First-principles data

| Compound | Symmetry | Case | Functional | Remark | Result |
|---|---|---|---|---|---|
| TiAlN2 | I41/amd | Pt migration by the vacancy mechanism, an ordered alloy, on N's site, paired with a vacancy of N | optB86b-vdW on r²SCAN geometries | the same calculation in r2SCAN missed its lab check; diffusion in real samples may be far faster | E_a for diffusion, equilibrium c_v, vs. N2 6.52 eV |
| NiAl | Pm-3m | Ru migration by the vacancy mechanism, on Ni's site, paired with a vacancy of Ni, rich limits set by the pure elements or spontaneous vacancies, ignoring other compounds | r2SCAN | this method missed its lab check; diffusion in real samples may be far faster | activation energy for diffusion including vacancy formation in the nickel-rich limit 4.59 eV; activation energy for diffusion including vacancy formation in the aluminum-rich limit 3.54 eV |
| ZrB2 | P6/mmm | aluminum diffusion via vacancies, Zr-substitutional, in a pair with V_Zr, rich limits at Δμ_i = 0 or zero vacancy formation energy, whichever is reached first, without other compounds | RPBE on r²SCAN geometries | the same calculation in r2SCAN missed its lab check; may not be converged with the cell's size; diffusion in real samples may be far faster | activation energy for diffusion including vacancy formation in the zirconium-rich limit 9.74 eV; activation energy for diffusion including vacancy formation in the boron-rich limit 6.76 eV |
| TiSi2 | Fddd | palladium diffusion via vacancies, substitutional on the Si site, paired with a Si vacancy, a < b < c setting, chemical potentials limited by the elemental phases or spontaneous vacancy formation, competing compounds neglected | optB86b-vdW on r²SCAN geometries | the same calculation in r2SCAN missed its lab check; an upper bound; diffusion in real samples may be far faster | activation energy for diffusion including vacancy formation in the titanium-rich limit 2.06 eV; activation energy for diffusion including vacancy formation in the silicon-rich limit 2.88 eV |